DFT results

InGaZnO₄ (amorphous, low density, 4.75 g/cm³), O atom (bonded to 2 In and 1 Zn; 2.95 Å from the defect) at interstitial H (charge +1; as a hydroxyl; nearest metals Ga at 2.4 Å, Zn at 2.6 Å, Ga at 3.2 Å, In at 3.2 Å and Ga at 3.4 Å) by HSE06 on r2SCAN geometries (remark: such values missed their lab check; a learned potential made the glass; includes a lasting rearrangement of the glass) -> ¹⁷O C_Q 4.55 MHz